1. thermal ALD of Rh on Rh(111) from RhCp(CO)2, then HCHO, doses: 10 Pa for 2 s then 100 Pa for 10 s, with 5 s purges: a mean-field microkinetic model on RPBE//rev-vdW-DF2 (worse than guessing on published processes) (remark: this model missed its lab check; the model has no sink for the precursor's carbon, so any that stays limits growth; no growth of Rh, with solid C favoured; that may be false, as this functional puts deposition too far uphill) net Rh growth per cycle at 100 °C 0.00 atoms/nm², net Rh growth per cycle at 200 °C 0.00 atoms/nm², net Rh growth per cycle at 400 °C 0.062 atoms/nm²